First-principles data

| crystal | symmetry | system | functional | remark | total spin moment ms of the cell [μB] | largest atomic spin magnetic moment [μB] |
|---|---|---|---|---|---|---|
| RbAsO₂ | Pbcm | neutral vacancy on the rubidium sublattice, supercell size: 32 atoms | GGA-PBEsol | - | 1 | 0.124 |
| Rb₂Zn₃O₄ | C2/c | neutral vacancy on the rubidium sublattice, supercell size: 36 atoms | GGA-PBEsol | doubtful | 0.368 | 0.029 |
| Rb₂AgCrCl₆ | P1 | - | r²SCAN+rVV10 | - | 9 | 2.840 |
| Y3RuO7 | C2221 | Lu substituting for Y (6-fold site), 1 in 12 | BEEF-vdW | not the ground state | 12 | 2.010 |
| KMg₄Sb₃ | P4/mmm | neutral vacancy on the antimony sublattice (8-fold site), supercell size: 32 atoms | r²SCAN+D3(BJ) | doubtful: the moment doesn't fit the electron count, so bands are partly filled on this k-mesh | 0.500 | 0.020 |
| antifluorite Na₂Se | Fm3̄m | arsenic replacing selenium, 1 of 8 replaced | r²SCAN | - | 1.001 | 0.340 |
| PbO | P4/nmm | rhodium replacing lead, 1 of 16 replaced | r²SCAN+rVV10 | - | 1 | 0.854 |
| orthorhombic CaTiO3 | Pnma | Ce substituting for Ca, 1 in 8 | r²SCAN | doubtful | 0.445 | 0.663 |
| Ruddlesden-Popper Sr₂TiO₄ | I4/mmm | potassium replacing strontium, 1 of 10 replaced | r²SCAN | - | 1 | 0.119 |
| Rb2MgCl2I2 | I4/mmm | Se substituting for I, 1 in 10 | GGA-PBEsol | - | 1 | 0.584 |
| SrAl₂Te₄ | Cccm | neutral aluminum on the tellurium site (site 2 of 2), supercell size: 28 atoms | GGA-PBEsol | doubtful | 0.333 | 0.072 |
| In2AlBAs4 | Amm2 | Si substituting for B, 1 in 4 | LDA | doubtful | 0.004 | 0.000 |